DFT results

TiSnS4 [P-3m1] by PBE+D3(BJ) (remark: doubtful: the gap is so narrow that the bands may be inverted) -> hole effective mass (harmonic mean over directions) 0.679 m0